First-principles data

PET-MAD-S 1.6 (machine-learned potential) run on beta-ZrSi [Cmcm, no. 63], neutral V_Zr defect, 28-atom host supercell, Zr-rich regime finished: formation energy = 3.8 eV
PBE+D3(BJ) run on trigonal ordered In₀.₅Ga₀.₅S₀.₅Te₀.₂₅Se₀.₂₅ [P31m, no. 157], neutral Te_In defect (next to 1 In, 2 Se and 1 Te), 24-atom supercell, referenced to the pure elements finished: formation energy = 2.0 eV
r2SCAN+D3(BJ) run on trigonal ordered Hf₀.₅Ti₀.₅SeTe [P3m1, no. 156], neutral V_Se defect (next to 3 Hf), 24-atom supercell, referenced to the pure elements finished: formation energy = 4.3 eV
SevenNet-0 (machine-learned potential) run on 3R-CaSi₂, neutral V_Ca defect, 48-atom host supercell, Si-rich regime finished: formation energy = 1.1 eV
SevenNet-0 (machine-learned potential) run on orthorhombic ordered Mg₀.₇₅Hg₀.₂₅O [Cmmm, no. 65], neutral V_Hg defect, 32-atom supercell, referenced to the pure elements finished: formation energy = 0.6 eV
PET-OMAD-S (machine-learned potential) run on hexagonal In₇Bi [P6̄m2, no. 187], neutral V_In defect (site 2 of 3), 24-atom host supercell, In-rich regime finished: formation energy = 0.3 eV
PET-OMat-S (machine-learned potential) run on tetragonal LaNiSi [I4₁md, no. 109], neutral V_Ni defect, 30-atom supercell, referenced to the pure elements finished: formation energy = 1.4 eV
r2SCAN+D3(BJ) run on trigonal Se, neutral Cuᵢ defect, 27-atom supercell, referenced to the pure elements (remark: doubtful: it includes the strain energy of another functional's geometry) finished: formation energy = 1.5 eV
PBEsol run on alpha-MnTe [P63/mmc], neutral Te vacancy, 36-atom cell, Mn-rich (remark: doubtful: it includes the strain energy of another functional's geometry) finished: formation energy = 3.4 eV
revPBE+D3(BJ) run on rhombohedral Al4C3 [R-3m], neutral C vacancy (5-fold site), 28-atom cell, C-rich (remark: doubtful: it includes the strain energy of another functional's geometry) finished: formation energy = 3.2 eV
PBEsol run on monoclinic Y₂GeSiO₇ [Cm, no. 8], neutral V_O defect (site 4 of 5), 33-atom supercell, referenced to the pure elements finished: formation energy = 4.1 eV
PBE run on GeSiN2O [Cm], neutral O vacancy (next to 2 Si), 30-atom cell, from the pure elements finished: formation energy = 5.6 eV
PBEsol run on tetragonal Cu₂Zn [I4/mmm, no. 139], neutral Nᵢ defect, 27-atom supercell, referenced to the pure elements finished: formation energy = 1.9 eV
MACE-MPA-0+D3(BJ) (machine-learned potential) run on tetragonal ordered K₀.₅Na₀.₅BrF₄ [I422, no. 97], neutral Liᵢ defect, 24-atom supercell, referenced to the pure elements finished: formation energy = -3.1 eV
WC run on Sm-type Li, neutral V_Li defect (site 1 of 2), 48-atom supercell, referenced to the pure elements (remark: doubtful: it includes the strain energy of another functional's geometry) finished: formation energy = 0.6 eV
PET-OMat-S (machine-learned potential) run on MgZnSe2 [P3m1], neutral Mg vacancy (site 2 of 3), 36-atom cell, from the pure elements finished: formation energy = 4.4 eV
PBE run on tetragonal ordered Hf₀.₂₅Zr₀.₇₅O₂ [P4̄m2, no. 115], neutral V_O defect (site 3 of 4), 48-atom supercell, referenced to the pure elements finished: formation energy = 6.1 eV
PET-MAD-S 1.6 (machine-learned potential) run on tetragonal ordered CdSe₀.₅S₀.₅ [P4̄m2, no. 115], neutral S_Se defect, 32-atom supercell, referenced to the pure elements finished: formation energy = -0.1 eV
PBE run on hexagonal LaCl₃, neutral Hᵢ defect, 24-atom host supercell, La-rich regime finished: formation energy = 3.0 eV
RPBE run on tetragonal YScCo₄B₄ [P4/mmm, no. 123], neutral Y_Co defect, 40-atom supercell, referenced to the pure elements (remark: doubtful: it includes the strain energy of another functional's geometry) finished: formation energy = 5.4 eV
PET-OMat-S+D3(BJ) (machine-learned potential) run on tetragonal Sc₃Y₂N₅ [I4/mmm, no. 139], neutral V_Sc defect (site 2 of 2), 50-atom supercell, referenced to the pure elements finished: formation energy = 9.0 eV
PBE run on monoclinic ordered CdS₀.₆Se₀.₄ [Cm, no. 8], neutral V_Se defect (site 2 of 2), 30-atom supercell, referenced to the pure elements finished: formation energy = 2.6 eV
PBE run on monoclinic ordered Si₁.₅Ge₀.₅C [C2, no. 5], neutral C_Ge defect, 36-atom supercell, referenced to the pure elements finished: formation energy = -1.6 eV
WC run on tetragonal ordered Li₆W₀.₅Mo₀.₅N₄ [P4̄m2, no. 115], neutral V_Li defect (site 1 of 4), 44-atom supercell, referenced to the pure elements (remark: doubtful: it includes the strain energy of another functional's geometry) finished: formation energy = 3.3 eV
PBE run on CuPt-ordered GaAs₀.₅Sb₀.₅ [R3m, no. 160], neutral Liᵢ defect, 52-atom supercell, referenced to the pure elements finished: formation energy = -0.2 eV
r2SCAN run on trigonal ordered Ge₀.₅Si₂Sn₀.₅C₂ [P3m1, no. 156], neutral V_Si defect (site 3 of 4), 30-atom supercell, referenced to the pure elements finished: formation energy = 4.1 eV
PBE+D3(BJ) run on trigonal ordered MoS₁.₅Se₀.₅ [P3m1, no. 156], neutral V_S defect (site 2 of 3), 24-atom supercell, referenced to the pure elements finished: formation energy = 3.4 eV
vdW-DF-cx run on rhombohedral ordered W₀.₅Mo₀.₅S₂ [R3m, no. 160], neutral V_W defect, 24-atom supercell, referenced to the pure elements (remark: doubtful: it includes the strain energy of another functional's geometry) finished: formation energy = 6.3 eV
LDA run on trigonal ordered W₀.₅Mo₀.₅STe [P3m1, no. 156], neutral V_W defect, 24-atom supercell, referenced to the pure elements (remark: doubtful: it includes the strain energy of another functional's geometry) finished: formation energy = 3.6 eV
MACE-MPA-0 (machine-learned potential) run on GeSi2 [I-4m2], neutral Si interstitial, 30-atom cell, Si-rich finished: formation energy = 2.7 eV
PET-OMat-S (machine-learned potential) run on tetragonal La₂Pt₃Pd₃ [P4̄m2, no. 115], neutral V_Pd defect (next to 4 La, 4 Pd and 4 Pt), 32-atom supercell, referenced to the pure elements finished: formation energy = 1.1 eV
PBE run on trigonal Zr₂CN [P3̄m1, no. 164], neutral V_Zr defect (next to 3 C and 3 N), 36-atom supercell, referenced to the pure elements finished: formation energy = 5.9 eV